Computed values

When the reaction CHCC* → CH* + C2* on Ni-terminated δ-Ni2Si(100) (axes b < a < c) is calculated with optB88-vdW//rev-vdW-DF2 (remark: not checked against measurements), the reaction energy for separately adsorbed reactants and products is 0.47 eV.

When the etch step (*O)3SiF + ClF3(g) → (*O)2SiF2 + *OClF2 (ClF3 breaking the Si-O back bond) on α-cristobalite SiO2(101) with a surface F concentration of 4.9 × 10¹⁴ atoms/cm² (computational cell spanning 1.63 nm² in the surface plane) is calculated with HSE06-D3(BJ)//r2SCAN+rVV10 with a ωB97M-V cluster correction (remark: not checked against measurements; other bonds change too), the E(product) − E(separated reactants) is 0.46 eV.

We ran r2SCAN+rVV10//rev-vdW-DF2 on Rh(CH2CHCH2)3* + O* → Rh(CH2CHCH2)2* + CH2CHCH2O* on Rh(111) (remark: this method puts whole depositions too far uphill; the slab's lower magnetic state isn't used) and found that its reaction energy for separately adsorbed reactants and products is -2.03 eV.

We ran rev-vdW-DF2//r2SCAN+rVV10 on the reaction SiCl2(g) → SiCl2* (addition to dangling bonds; the Si atom bridges the two sites) at two bonded surface atoms (bare Si and bare Si) on H-terminated Si(110) except at the reaction site (cell cross-section 1.25 nm² parallel to the surface) (remark: not checked against measurements) and found that its energy of the product relative to the separated reactants is -1.97 eV.

We ran optB88-vdW//rev-vdW-DF2 on the reaction CCHCHCCHCC* → CCHCHC* + CHCC* on Mo(110) (remark: not checked against measurements) and found that its reaction energy for separately adsorbed reactants and products is -0.09 eV.

When the reaction MoCl4* → MoCl3* + Cl* (further dissociation; following MoCl5 → MoCl4* + Cl*; the grafted Mo is bonded to one Ru of the surface) on unpassivated Ru(0001) surface (cell cross-section 1.01 nm² parallel to the surface) is calculated with rev-vdW-DF2//r2SCAN+rVV10 (remark: not checked against measurements), the reaction energy for forming the product at the most favorable site found is 0.11 eV.

We ran RPBE//rev-vdW-DF2 on CCHCO(ads) → CCHC(ads) + O(ads) on the Ir(211) surface (remark: not checked against measurements) and found that its reaction energy for separately adsorbed reactants and products is 0.10 eV.

When the surface reaction SiH4(ads) + F(ads) → SiH3(ads) + HF(ads) on Si-terminated IrSi(011) (lattice parameters b < a < c) is calculated with r2SCAN+rVV10//rev-vdW-DF2 (remark: not checked against measurements), the reaction energy for separately adsorbed reactants and products is 0.04 eV.

We ran optB88-vdW//rev-vdW-DF2 on dissociation of adsorbed H2O2 into 2 adsorbed OH on Ni(111) (remark: not checked against measurements) and found that its reaction energy for separately adsorbed reactants and products is -3.63 eV.

When the reaction Al(CH3CH(CH2)CH3)F2* → AlF2* + CH3CH(CH2)CH3* on Al-terminated Al3Ta(110) is calculated with optB88-vdW//rev-vdW-DF2 (remark: this method puts whole depositions too far uphill), the reaction energy for separately adsorbed reactants and products is 0.86 eV.

When the reaction Mo(CO)6 → Mo(CO)5* + CO on TiN(111) surface with a full O monolayer at bulk-continuation N sites, one in three O present as O-H (cell footprint 0.93 nm²) is calculated with RPBE//r2SCAN+rVV10 (remark: not checked against measurements), the reaction energy to the adsorbed products, relative to the separated reactants is 1.57 eV, the net reaction energy with reactants and products at infinite separation is 1.53 eV and the E_des of the gaseous product is -0.04 eV.

We ran optB88-vdW//rev-vdW-DF2 on the reaction Rh(PF3)3* → Rh(PF3)2* + PF3* on Al/Rh-terminated RhAl(110) (remark: this method puts whole depositions too far uphill) and found that its reaction energy for separately adsorbed reactants and products is -0.73 eV.

When the ALD surface step TiHF3* + H* → TiF3* + H2* on the Al-terminated γ-TiAl(110) slab is calculated with RPBE//rev-vdW-DF2 (remark: this method puts whole depositions too far uphill; may include the slab's own magnetism), the reaction energy for separately adsorbed reactants and products is 0.92 eV.

When OH* dissociation to H* and O* on the Pt(111) surface is calculated with RPBE//rev-vdW-DF2 (remark: not checked against measurements), the reaction energy for separately adsorbed reactants and products is 0.11 eV.

When the fragmentation of adsorbed SiH4 into adsorbed SiH3 and one hydrogen adatom on the Si-terminated (112) face of tetragonal MoSi2 with silicon predeposited at an areal density of 16.9 atoms/nm² (1.24 nm² of surface per periodic cell) is calculated with rev-vdW-DF2 (remark: not checked against measurements; the surface itself rearranges; the layer rearranges into a lower form than its reference; the layer has a lower arrangement that the search missed), the reaction energy for separately adsorbed reactants and products is -1.32 eV.

We ran ωB97M-V//r2SCAN+rVV10 on the reaction Ru(tmm)(CO)3 → Ru(tmm)(CO)2* + CO (Ru(tmm)(CO)3 = tricarbonyl(trimethylenemethane)ruthenium) at a full inhibitor layer of dichlorodimethylsilane (bound by SiMe2Cl2 + H* → SiC2H6Cl* + HCl; 2.6 per nm²), less one molecule per cell, on amorphous Si3N4 surface with 4.3 NH2 nm⁻² and 4.3 NH nm⁻² (cell footprint 1.16 nm²) (remark: not checked against measurements; its edge-sharing tetrahedra may be unusually reactive; one patch of a glass that a learned potential made; the slab has a lower form) and found that its reaction energy to the adsorbed products, relative to the separated reactants is 0.48 eV and its net reaction energy with reactants and products at infinite separation is 0.57 eV.

We ran rev-vdW-DF2//r2SCAN+rVV10 on the etch step *AlF + *F → AlF2(g) (the Al is an adatom, and takes F from the terrace) on Al(111) with 0.9×10¹⁴ cm⁻² F adsorbed on the terrace (simulation cell with a 1.10 nm² cross-section parallel to the surface) (remark: not checked against measurements; the initial surface has a lower form; the open-shell product is less sure) and found that its energy of reaction with the products at infinite separation is 1.47 eV.

We ran optB88-vdW//r2SCAN+rVV10 on the reaction O-H* + Ru(EtCp)(NC4H4) → O-Ru(NC4H4)* + EtCpH (Ru(EtCp)(NC4H4) = (ethylcyclopentadienyl)(pyrrolyl)ruthenium) on Cu2O(100) slab with 5.6 bridge-bonded OH per nm² (native Cu oxide model) (cell footprint 1.43 nm²) (remark: not checked against measurements) and found that its reaction energy to the adsorbed products, relative to the separated reactants is 0.27 eV, its net reaction energy with reactants and products at infinite separation is 1.03 eV and its E_des of the gaseous product is 0.76 eV.

When the etch step *WCl4 + *Cl → WCl5(g) (the W is an adatom, and takes Cl from the terrace) on W(110) with 3.5×10¹⁴ cm⁻² Cl adsorbed on the terrace (simulation cell with a 1.13 nm² cross-section parallel to the surface) is calculated with RPBE//r2SCAN+rVV10 (remark: not checked against measurements; the open-shell product is less sure), the energy of reaction with the products at infinite separation is 3.71 eV, the desorption energy of the volatile product is 3.21 eV and the desorption energy of the gaseous product relative to its most stable adsorbed state found is 3.42 eV.

When the loss of one O atom from adsorbed CH3C(O)CHC(CH2)O to the Co/Si-terminated CoSi(100) surface, leaving CH3CCHC(CH2)O* and O* is calculated with r2SCAN+rVV10//rev-vdW-DF2 (remark: not checked against measurements; the slab's lower magnetic state isn't used), the reaction energy for separately adsorbed reactants and products is 0.09 eV.

When cyclo[CCCHCHCH]* → CHCHCHCC* on Si-terminated NbSi2(10-12) is calculated with RPBE//rev-vdW-DF2 (remark: not checked against measurements; the surface itself rearranges), the reaction energy for separately adsorbed reactants and products is 0.18 eV.